[r²SCAN] a-InGaZnO4, Ga atom (bonded to 4 O; 3.81 Å from the defect) at an O vacancy (charge 0; the missing O was bonded to 2 Ga and 1 Zn; nearest metals Ga at 2.3 Å, Zn at 2.7 Å, Ga at 3.1 Å, Ga at 3.2 Å and Zn at 3.5 Å) (remark: such values missed their lab check; a learned potential made the glass; includes a lasting rearrangement of the glass): quadrupole coupling C_Q of ⁷¹Ga = 11.3 MHz, field-gradient asymmetry η = 0.70